compound, space group, functional, remark, enthalpy of formation [eV/atom]
ordered Ta₀.₈Nb₀.₂C, I4/m, HSE06 hybrid DFT, -, -0.74
BaPdSn₂, Cmcm, rev-vdW-DF2, doubtful: it includes the strain energy of another functional's geometry, -0.73